Li<sub>8</sub>Be<sub>4</sub>SnGe<sub>3</sub> (P-43m)
functional: LDA
Li<sub>2</sub>BeSn–Li<sub>2</sub>BeGe mixing energy (F-43m endmembers as reference): 8.937 meV atom⁻¹

Li8Be4Sn3Ge (P-43m)
functional: PBEsol
Li<sub>2</sub>BeSn–Li<sub>2</sub>BeGe mixing energy (F-43m endmembers as reference): 7.366 meV atom⁻¹